DFT results

Task: estimate the DFT-r2SCAN result for Pb3Sn2ZnS6 (space group #12).
Answer: ΔE_f -0.58 eV atom⁻¹